Calculated properties

With r²SCAN+rVV10 shifted to the HSE06 gap, we obtain for TbBiI6 (terbium bismuth iodide) (C2) a static index of refraction (electronic only) of 2.32, an electronic contribution to the dielectric constant of 5.38, a 589 nm refractive index of 2.49, a double refraction at long wavelengths of 0.046, an optical anisotropy Δn (589 nm) of 0.065 and a V-number of 10. Calculations on monoclinic Rb2KScF6 with r²SCAN shifted to the HSE06 gap yield a static index of refraction (electronic only) of 1.44, an electronic contribution to the dielectric constant of 2.07, a 589 nm refractive index of 1.45, a double refraction at long wavelengths of 0.001, an optical anisotropy Δn (589 nm) of 0.001 and a V-number of 90. Calculations on Ca8N4S (F-43m) with r²SCAN shifted to the HSE06 gap yield a static index of refraction (electronic only) of 2.67, an electronic contribution to the dielectric constant of 7.11, a 589 nm refractive index of 1.24, a lowest photon energy with direct absorption coefficient α_dir ≥ 1 μm⁻¹ of 1.32 eV, a calculated blueshift of the absorption onset from the bandgap of 0.00 eV and a lowest photon energy with direct absorption coefficient α_dir ≥ 10 μm⁻¹ of 1.37 eV. With r²SCAN shifted to the HSE06 gap+SOC, we obtain for BiInS2 (bismuth indium sulfide) (R3m) a static index of refraction (electronic only) of 4.33, an electronic contribution to the dielectric constant of 18.7, a 589 nm refractive index of 4.03, a double refraction at long wavelengths of 0.152, an optical anisotropy Δn (589 nm) of 0.210 and a lowest photon energy with direct absorption coefficient α_dir ≥ 1 μm⁻¹ of 0.34 eV. With r²SCAN+rVV10 shifted to the HSE06 gap, we obtain for 3R-TaSe2 (R3m) a static index of refraction (electronic only) of 4.70, an electronic contribution to the dielectric constant of 22.1, a 589 nm refractive index of 2.92, a double refraction at long wavelengths of 2.086, an optical anisotropy Δn (589 nm) of 0.454 and a lowest photon energy with direct absorption coefficient α_dir ≥ 1 μm⁻¹ of 0.56 eV. With r²SCAN shifted to the HSE06 gap, we obtain for Tb3Si2S8I (C2/c) a static index of refraction (electronic only) of 2.46, an electronic contribution to the dielectric constant of 6.03, a 589 nm refractive index of 2.58, a double refraction at long wavelengths of 0.009, an optical anisotropy Δn (589 nm) of 0.014 and a V-number of 16. With r²SCAN+rVV10 shifted to the HSE06 gap, we obtain for C14H28N2O8 (P-1) a static index of refraction (electronic only) of 1.58, an electronic contribution to the dielectric constant of 2.51, a 589 nm refractive index of 1.60, a double refraction at long wavelengths of 0.149, an optical anisotropy Δn (589 nm) of 0.156 and a V-number of 70. With r²SCAN shifted to the HSE06 gap, we obtain for NaHgGaF6 (sodium mercury gallium fluoride) (P-31c) a static index of refraction (electronic only) of 1.51, an electronic contribution to the dielectric constant of 2.27, a 589 nm refractive index of 1.52, a double refraction at long wavelengths of 0.044, an optical anisotropy Δn (589 nm) of 0.047 and a V-number of 57. With r²SCAN shifted to the HSE06 gap, we obtain for La6Al2SiS14 (P3) a static index of refraction (electronic only) of 2.46, an electronic contribution to the dielectric constant of 6.08, a 589 nm refractive index of 2.60, a double refraction at long wavelengths of 0.048, an optical anisotropy Δn (589 nm) of 0.056 and a V-number of 14. With r²SCAN+rVV10 shifted to the HSE06 gap, we obtain for RbBeScSe3 (rubidium beryllium scandium selenide) (Cmcm) a static index of refraction (electronic only) of 2.34, an electronic contribution to the dielectric constant of 5.50, a 589 nm refractive index of 2.52, a double refraction at long wavelengths of 0.179, an optical anisotropy Δn (589 nm) of 0.304 and a lowest photon energy with direct absorption coefficient α_dir ≥ 1 μm⁻¹ of 2.58 eV. With r²SCAN shifted to the HSE06 gap, we obtain for Sr7H12Br2 (P-6) a static index of refraction (electronic only) of 1.90, an electronic contribution to the dielectric constant of 3.61, a 589 nm refractive index of 1.95, a double refraction at long wavelengths of 0.018, an optical anisotropy Δn (589 nm) of 0.024 and a V-number of 23. Calculations on SrZn2WN4 (strontium zinc tungsten nitride) (I-42m) with r²SCAN shifted to the HSE06 gap yield a static index of refraction (electronic only) of 2.49, an electronic contribution to the dielectric constant of 6.20, a 589 nm refractive index of 2.62, a double refraction at long wavelengths of 0.012, an optical anisotropy Δn (589 nm) of 0.044 and a V-number of 14. With r²SCAN shifted to the HSE06 gap, we obtain for NaAcNbN3 (sodium actinium niobium nitride) (C2/c) a static index of refraction (electronic only) of 2.67, an electronic contribution to the dielectric constant of 7.15, a 589 nm refractive index of 2.99, a double refraction at long wavelengths of 0.298, an optical anisotropy Δn (589 nm) of 0.480 and a lowest photon energy with direct absorption coefficient α_dir ≥ 1 μm⁻¹ of 2.29 eV. With r²SCAN+rVV10 shifted to the HSE06 gap, we obtain for C24H16FeN10Se2 (P-1) a static index of refraction (electronic only) of 2.00, an electronic contribution to the dielectric constant of 4.02, a 589 nm refractive index of 2.14, a double refraction at long wavelengths of 0.354, an optical anisotropy Δn (589 nm) of 0.467 and a lowest photon energy with direct absorption coefficient α_dir ≥ 1 μm⁻¹ of 2.54 eV. Calculations on NiTeO2 (P1) with r²SCAN+U shifted to the HSE06 gap yield a static index of refraction (electronic only) of 2.29, an electronic contribution to the dielectric constant of 5.26, a 589 nm refractive index of 2.47, a double refraction at long wavelengths of 0.138, an optical anisotropy Δn (589 nm) of 0.223 and a lowest photon energy with direct absorption coefficient α_dir ≥ 1 μm⁻¹ of 2.73 eV. Calculations on BiHfSbO6 (P-31c) with r²SCAN shifted to the HSE06 gap yield a static index of refraction (electronic only) of 2.11, an electronic contribution to the dielectric constant of 4.46, a 589 nm refractive index of 2.17, a double refraction at long wavelengths of 0.054, an optical anisotropy Δn (589 nm) of 0.052 and a V-number of 26. With r²SCAN shifted to the HSE06 gap, we obtain for Ca3Sc2NpN6 (calcium scandium neptunium nitride) (C2/m) a static index of refraction (electronic only) of 2.58, an electronic contribution to the dielectric constant of 6.66, a 589 nm refractive index of 2.75, a double refraction at long wavelengths of 0.148, an optical anisotropy Δn (589 nm) of 0.190 and a V-number of 11. Calculations on BaSrO2 (barium strontium oxide) (R-3m) with r²SCAN shifted to the HSE06 gap yield a static index of refraction (electronic only) of 1.88, an electronic contribution to the dielectric constant of 3.55, a 589 nm refractive index of 1.92, a double refraction at long wavelengths of 0.001, an optical anisotropy Δn (589 nm) of 0.002 and a V-number of 30. Calculations on KFe3(HAsO4)2(AsO4)2 (C2/c) with r²SCAN+U shifted to the HSE06 gap yield a static index of refraction (electronic only) of 1.79, an electronic contribution to the dielectric constant of 3.19, a 589 nm refractive index of 1.83, a double refraction at long wavelengths of 0.041, an optical anisotropy Δn (589 nm) of 0.041 and a V-number of 24. With r²SCAN+rVV10 shifted to the HSE06 gap, we obtain for CsRbTe5 (cesium rubidium telluride) (Cm) a static index of refraction (electronic only) of 3.30, an electronic contribution to the dielectric constant of 10.9, a 589 nm refractive index of 3.89, a double refraction at long wavelengths of 0.611, an optical anisotropy Δn (589 nm) of 2.738 and a lowest photon energy with direct absorption coefficient α_dir ≥ 1 μm⁻¹ of 1.30 eV. With r²SCAN+rVV10 shifted to the HSE06 gap, we obtain for Pr(HSeO3)(SeO3) (Pca21) a static index of refraction (electronic only) of 1.86, an electronic contribution to the dielectric constant of 3.46, a 589 nm refractive index of 1.89, a double refraction at long wavelengths of 0.063, an optical anisotropy Δn (589 nm) of 0.067 and a V-number of 40. Calculations on C16H12N2O4S (P-1) with r²SCAN+rVV10 shifted to the HSE06 gap yield a static index of refraction (electronic only) of 1.89, an electronic contribution to the dielectric constant of 3.58, a 589 nm refractive index of 1.98, a double refraction at long wavelengths of 0.593, an optical anisotropy Δn (589 nm) of 0.732 and a V-number of 12. With r²SCAN+rVV10 shifted to the HSE06 gap, we obtain for RbTl2HoCl6 (R3) a static index of refraction (electronic only) of 1.80, an electronic contribution to the dielectric constant of 3.24, a 589 nm refractive index of 1.84, a double refraction at long wavelengths of 0.028, an optical anisotropy Δn (589 nm) of 0.031 and a V-number of 29. With r²SCAN+U+rVV10 shifted to the HSE06 gap, we obtain for CsTl2Mn3Cl9 (R-3m) a static index of refraction (electronic only) of 1.88, an electronic contribution to the dielectric constant of 3.55, a 589 nm refractive index of 1.92, a double refraction at long wavelengths of 0.003, an optical anisotropy Δn (589 nm) of 0.003 and a V-number of 31. With r²SCAN+U shifted to the HSE06 gap, we obtain for CoGaAlO4 (cobalt gallium aluminum oxide) (P41) a static index of refraction (electronic only) of 1.89, an electronic contribution to the dielectric constant of 3.55, a 589 nm refractive index of 1.92, a double refraction at long wavelengths of 0.005, an optical anisotropy Δn (589 nm) of 0.007 and a V-number of 38. Calculations on KBaPO4 (Pnma) with r²SCAN shifted to the HSE06 gap yield a static index of refraction (electronic only) of 1.66, an electronic contribution to the dielectric constant of 2.74, a 589 nm refractive index of 1.67, a double refraction at long wavelengths of 0.008, an optical anisotropy Δn (589 nm) of 0.008 and a V-number of 69. Calculations on Al2Te5 (C2/m) with r²SCAN+rVV10 shifted to the HSE06 gap yield a static index of refraction (electronic only) of 3.31, an electronic contribution to the dielectric constant of 11.0, a 589 nm refractive index of 4.96, a double refraction at long wavelengths of 1.020, an optical anisotropy Δn (589 nm) of 3.720 and a lowest photon energy with direct absorption coefficient α_dir ≥ 1 μm⁻¹ of 1.88 eV. With r²SCAN+rVV10 shifted to the HSE06 gap, we obtain for Cs2PdCl6 (cesium palladium chloride) (Fm-3m) a static index of refraction (electronic only) of 2.00, an electronic contribution to the dielectric constant of 4.02, a 589 nm refractive index of 2.16, a lowest photon energy with direct absorption coefficient α_dir ≥ 1 μm⁻¹ of 2.91 eV, a calculated blueshift of the absorption onset from the bandgap of 0.44 eV and a lowest photon energy with direct absorption coefficient α_dir ≥ 10 μm⁻¹ of 3.06 eV. With r²SCAN+rVV10 shifted to the HSE06 gap, we obtain for ZnF2·4H2O (Pca21) a static index of refraction (electronic only) of 1.45, an electronic contribution to the dielectric constant of 2.11, a 589 nm refractive index of 1.46, a double refraction at long wavelengths of 0.019, an optical anisotropy Δn (589 nm) of 0.019 and a V-number of 95. Experiment gives ZnF2(H2O)4 (phase not stated) a refractive index of 1.46 (at 589 nm, least principal value). With r²SCAN+rVV10 shifted to the HSE06 gap, we obtain for BaSrZnSe3 (barium strontium zinc selenide) (Pnma) a static index of refraction (electronic only) of 2.36, an electronic contribution to the dielectric constant of 5.55, a 589 nm refractive index of 2.49, a double refraction at long wavelengths of 0.005, an optical anisotropy Δn (589 nm) of 0.008 and a V-number of 13. With r²SCAN+rVV10 shifted to the HSE06 gap, we obtain for Cs4As2S5 (Cm) a static index of refraction (electronic only) of 1.98, an electronic contribution to the dielectric constant of 3.91, a 589 nm refractive index of 2.07, a double refraction at long wavelengths of 0.148, an optical anisotropy Δn (589 nm) of 0.206 and a V-number of 12. With r²SCAN shifted to the HSE06 gap, we obtain for GdSc3(BO3)4 (P-1) a static index of refraction (electronic only) of 1.81, an electronic contribution to the dielectric constant of 3.28, a 589 nm refractive index of 1.83, a double refraction at long wavelengths of 0.065, an optical anisotropy Δn (589 nm) of 0.067 and a V-number of 53.